compound  case  method  remark  result
amorphous HfO2 with 6.7 OH/nm²  reaction C7H18NO3Si* + H* → C7H19NO3Si at a full inhibitor layer of (3-aminopropyl)triethoxysilane (bound by APTES + H* → SiC7H18NO2* + C2H6O; 1.7 per nm²), slab cell with a surface area of 1.19 nm²  r2SCAN+rVV10  one patch of a glass that a learned potential made; the reference surface relaxed to a lower form  ΔZPE‡ -0.11 eV
bare (100) face of TiN  reaction EtI → C2H4I* + H* (by C-H scission, with the H going to the surface's N; EtI = iodoethane), slab cell with a surface area of 1.16 nm²  rev-vdW-DF2//r2SCAN+rVV10  r2SCAN+rVV10 missed its lab check on barriers; a lower path may exist  activation barrier from the adsorbed state 1.12 eV; transition-state energy referenced to the reactants at infinite separation 0.52 eV